Computed values

Within DFT-r2SCAN, an O atom (bonded to 1 In and 2 Zn at 1.82 to 2.06 Å) in amorphous InGaZnO4 of low density (4.75 g/cm³) (defect-free, quenched sample 5) (remark: such values missed their lab check; a learned potential made the glass) is found to have a NQCC C_Q for ¹⁷O of 3.64 MHz and an electric field gradient asymmetry parameter of 0.76.